Computed values

Within a mean-field microkinetic model on r2SCAN+rVV10//rev-vdW-DF2 (worse than guessing on published processes), the thermal ALD recipe for Mo on Mo(321) that doses Mo(CH2CHCH2)Cp(CO)2, O2 and H2 in that order (doses: 10 Pa for 2 s then 100 Pa for 10 s then 100 Pa for 10 s, with 5 s purges) (remark: this model missed its lab check; every site acts as a step edge in the model; the precursor already loosens a ligand as it lands; the model has no sink for the precursor's carbon, so any that stays limits growth; saturation is unsure, as dense layers rebuild the surface; no growth of Mo, with solid MoO2 favoured; that may be false, as this functional puts deposition too far uphill) is found to have a net Mo deposition per ALD cycle at 100 °C of 0.058 atoms/nm².